Computed values

Rh<sub>5</sub>CuZn<sub>4</sub> (P4/mmm, no. 123) was studied in r²SCAN, where its reflectance dip wavelength equals 600 nm and its reflectance at the local minimum of the reflection spectrum equals 49 %.
Within r²SCAN, WFe<sub>4</sub>Al (F-43m, no. 216) is found to have a reflectance dip wavelength of 600 nm and a reflectance at the local minimum of the reflection spectrum of 55 %.
Within r²SCAN, La2PdN (Cmcm) is found to have a reflectance dip wavelength of 500 nm and a reflectance at the local minimum of the reflection spectrum of 31 %.
Within r²SCAN, MgPt<sub>2</sub>Zn<sub>2</sub>Ga<sub>2</sub> (R-3m, no. 166) is found to have a reflectance dip wavelength of 460 nm and a reflectance at the local minimum of the reflection spectrum of 43 %.
Within r²SCAN, Ca2Pd3PtSb4 (P-4m2) is found to have a reflectance dip wavelength of 500 nm and a reflectance at the local minimum of the reflection spectrum of 32 %.
Within r²SCAN, Ti<sub>2</sub>Rh<sub>2</sub>Zn (Immm, no. 71) is found to have a reflectance dip wavelength of 630 nm and a reflectance at the local minimum of the reflection spectrum of 49 %.
CaAuZnGa<sub>2</sub> (Imm2, no. 44) was studied in r²SCAN, where its reflectance dip wavelength equals 670 nm and its reflectance at the local minimum of the reflection spectrum equals 55 %.
Within r²SCAN, HfPd<sub>2</sub>Pt (Cmcm, no. 63) is found to have a reflectance dip wavelength of 700 nm and a reflectance at the local minimum of the reflection spectrum of 51 %.